Compound, System, Functional, Remark, Ns↑ − Ns↓ in the atom's PAW sphere [electrons], p contribution to the atom's net spin in its projector augmented-wave (PAW) sphere [electrons], l = 2 spin population in the atom's PAW augmentation sphere [electrons]
In2O3 (amorphous), "In atom (neighbours O at 2.08, 2.12, 2.14, 2.20, 2.30 and 2.35 Å; nearest metal In at 3.04 Å; 4.64 Å from the defect) at an O vacancy (charge +1; the missing O was bonded to 3 In; nearest metals In at 2.0 Å, In at 2.1 Å, In at 2.5 Å, In at 3.4 Å and In at 3.7 Å)", HSE06 on r2SCAN geometries, a learned potential made the glass; this form is never the stable one in HSE06, 0.001, 0.000, 0.000